DFT results

## H interstitial in 3:1:2 (In:W:Zn) amorphous In-W-Zn oxide, 155-atom supercell, sample 5
r2SCAN + transition-state theory results
remark: a learned potential made the glass; not checked against measurements
H/D isotope effect on diffusivity (DH/DD) at 100 °C: 1.6
H/D isotope effect on diffusivity (DH/DD) at 200 °C: 1.5
H/D isotope effect on diffusivity (DH/DD) at 300 °C: 1.5
H/D isotope effect on diffusivity (DH/DD) at 400 °C: 1.5